Computed values

additional niobium atom in the amorphous Si3N4 matrix, charge state +2, averaged over the lowest-energy site in each cell by DFT (r2SCAN) (remark: this method missed its lab check; a learned potential made the glass; the guest binds to a flaw of the glass in some cells) -> distance from Nb to its nearest atom 2.02 Å
Si [Fd-3m], Nb on Si's site at the perfect screw dislocation, Burgers vector 1/2⟨110⟩, line along ⟨110⟩, core structure: glide set, reconstructed with a double period, one defect per 15.4 Å of line by DFT (r2SCAN) -> distance from Nb to its nearest atom (in the bulk, charge 0) 2.51 Å, Löwdin charge of Nb (in the bulk, charge 0) 0.60 e, Hirshfeld moment of Nb (in the bulk, charge 0) 0.73 μB, relaxation volume (in the bulk, charge 0) 10.0 Å³